## Y5Sb4As (I4/mmm)
r2SCAN+rVV10 results
states at Fermi level with spin-orbit coupling: 0.12 per eV per atom

## BCrF6In (P1)
r2SCAN+U shifted to the HSE06 gap results
onset of direct absorption at 1 per μm: 3.81 eV
calculated onset above band gap: 0.15 eV
onset of direct absorption at 10 per μm: 3.98 eV
direct absorption at 589 nm: 0.00 per μm
efficiency of an ideal solar cell 0.5 μm thick by direct absorption: 0.2 %